Task: estimate the DFT (r2SCAN) result for B19 MoPt.
Answer: E$_{form}$ -0.35 eV/atom

Task: estimate the r²SCAN+rVV10 result for Li$_4$HgBi$_3$ (P4/mmm, #123).
Answer: E$_{form}$ -0.39 eV/atom

Q: What does DFT (r2SCAN) give for PuNi$_4$ (C2/m, #12)?
A: The E$_{form}$ is -0.23 eV/atom.

Task: estimate the DFT (r2SCAN) result for AgZn7 (Fm-3m).
Answer: E$_{form}$ 0.03 eV/atom

Task: estimate the hybrid DFT (HSE06) result for ordered Ga$_{0.5}$Al$_{0.5}$N (P3m1, #156).
Answer: E$_{form}$ -1.03 eV/atom

Q: What does r²SCAN+D4 give for PtRhTe$_3$ (R$\bar{3}$m, #166)?
A: The E$_{form}$ is -0.41 eV/atom.

Q: What does DFT (r2SCAN) give for IrCuAl$_2$ (Cmme, #67)?
A: The E$_{form}$ is -0.72 eV/atom.

Q: What does rev-vdW-DF2 give for titanium(III) oxyfluoride (TiOF) (P4/mmm, #123)?
A: The E$_{form}$ is -3.26 eV/atom.

Task: estimate the DFT (r2SCAN) result for bismuth ruthenium oxide pyrochlore.
Answer: E$_{form}$ -1.23 eV/atom

Task: estimate the DFT (r2SCAN) result for Hf3TiN4 (R-3m).
Answer: E$_{form}$ -1.88 eV/atom

In experiments on PbO (P4/nmm), the formation enthalpy is -217.3 kJ/mol (litharge, 298 K).
Task: estimate the r²SCAN+rVV10 result for α-lead monoxide (P4/nmm, #129).
Answer: E$_{form}$ -1.27 eV/atom

Task: estimate the DFT (r2SCAN) result for potassium scandium double molybdate (KScMo$_2$O$_8$) (P$\bar{3}$m1, #164).
Answer: E$_{form}$ -2.58 eV/atom

Q: What does DFT (r2SCAN) give for delafossite copper(I) aluminate (R$\bar{3}$m, #166)?
A: The E$_{form}$ is -2.27 eV/atom.

Task: estimate the r²SCAN+rVV10 result for RbSr2BiO5 (Immm).
Answer: E$_{form}$ -2.18 eV/atom

Task: estimate the DFT (r2SCAN) result for CsNdZnTe$_3$ (Cmcm, #63).
Answer: E$_{form}$ -1.33 eV/atom

Experiment gives YAs (Fm-3m) a formation enthalpy of -77.4 kcal/mol (NaCl structure).
Q: What does r²SCAN+rVV10 give for rock-salt YAs (Fm-3m)?
A: The E$_{form}$ is -1.83 eV/atom.

Task: estimate the r²SCAN+rVV10 result for Dy3SnSe2 (Immm).
Answer: E$_{form}$ -1.71 eV/atom

Task: estimate the DFT (r2SCAN) result for GdCdSn (P63/mmc).
Answer: E$_{form}$ -0.57 eV/atom

Q: What does HSE06+D3 give for GaAl(PO$_4$)$_2$ (C2, #5)?
A: The E$_{form}$ is -2.51 eV/atom.

Task: estimate the DFT (r2SCAN) result for strontium nickelate (SrNiO$_3$) (Pm$\bar{3}$m, #221).
Answer: E$_{form}$ -1.74 eV/atom

Task: estimate the DFT (r2SCAN) result for Hf$_6$PtSb$_2$ (P$\bar{6}$2m, #189).
Answer: E$_{form}$ -0.69 eV/atom

Task: estimate the r²SCANh result for CuNi$_3$O$_6$ (Cmmm, #65).
Answer: E$_{form}$ -0.93 eV/atom

Q: What does hybrid DFT (HSE06) give for PbMn$_2$O$_6$ (P$\bar{3}$1m, #162)?
A: The E$_{form}$ is -1.36 eV/atom.

Q: What does r²SCAN+U+rVV10 give for bismuth tetroxide (BiO$_2$) (C2/c, #15)?
A: The E$_{form}$ is -1.21 eV/atom.